According to one-shot HSE06 on r2SCAN+rVV10 orbitals and geometries, a freestanding (-201)-oriented film of θ-phase Al2O3 (C2/m, 6 cation layers thick) (indices based on a 11.8 × 2.9 × 5.6 Å unit cell, 2×1 supercell, coverage of 2 H2O per 41 Å² on each side) (remark: not checked against measurements) has an energy above the bulk α polymorph (corundum, R-3c) plus free H2O at 0 K of 24.4 meV per cation and a relative energy of the source crystal with respect to bulk corundum-type α (R-3c) of 45.1 meV per cation.